the study of adsorption in HSE06 (starting from r²SCAN's structures) gives a (01-12) slab of Cd2MgO3 (space group #164) (remark: at this coverage) an adsorption energy of H by HSE06 of -0.165 eV.
the study of adsorption in HSE06 (starting from r²SCAN's structures) gives the (10-14) surface of β-MoB2 (space group R-3m) an adsorption energy of H by HSE06 of -0.99 eV, an adsorption energy of S by HSE06 of -1.98 eV and an adsorption energy of H less that of S by HSE06 of 0.99 eV.
the study of adsorption in HSE06 (starting from r²SCAN's structures) gives a (1 1 2) slab of BeZnTe2 (space group #115) an adsorption energy of H by HSE06 of 1.45 eV.
the study of adsorption in HSE06 (starting from r²SCAN's structures) predicts that a (0 0 1) slab of ThCuSe (space group #129) has an adsorption energy of H by HSE06 of -0.47 eV.